r²SCAN+rVV10 gives the ligand transfer F* + SiCl(CH3)3 → Cl* + SiF(CH3)3, which hands Cl to a top Al atom (originally bonded to 2 O and 2 F) on fluorinated α-Al2O3(0001), with 10.2 F per nm² (1.37 nm² cell) (remark: this method missed its lab check on barriers; a more strongly bound state lies off this path; the starting site has a lower form) an effective activation energy E<sub>a</sub>,eff (largest uphill climb from any state to a later one, desorption included) of 0.90 eV. BEEF-vdW on rescaled rev-vdW-DF2 geometries gives the inward H diffusion step at the RuAl(110) surface terminated by Al and Ru (1.3 H atoms per nm², from the lowest-energy adsorption site to the lowest-energy subsurface site at depth ≤ 2.15 Å) (remark: not checked against measurements) an E<sub>a</sub> (overall, without ZPE) of 1.03 eV. rev-vdW-DF2//r²SCAN+rVV10 predicts that the reaction O-Ga(NMe2)2* + H → O-Ga(NMe2)(NMeCH2)* + H2 (hydrogen abstraction by a radical; following O-H* + Ga(NMe2)3 → O-Ga(NMe2)2* + HNMe2; the grafted Ga is bonded to one O and one OH of the surface) on SiO<sub>2</sub>(101) surface (α-cristobalite) bearing 4.9 OH/nm² as single silanols (periodic surface cell, 1.63 nm²) (remark: not checked against measurements; includes a rearrangement after desorption) has a maximum uphill energy along the full pathway through desorption, from any state to any later one of 0.00 eV. rev-vdW-DF2 gives inward migration of atomic oxygen at the (0001) surface of ruthenium (15.7 oxygen adatoms per square nanometer (9 per cell), all left on the surface but the most weakly bound, which moves from its best surface site to its best buried site no deeper than 2.15 Å) (remark: not checked against measurements) an E<sub>a</sub> (overall, without ZPE) of 4.79 eV, a barrier zero-point correction ΔZPE of -0.01 eV and a pre-exponential factor at 300 °C of 6.8e+12 s⁻¹.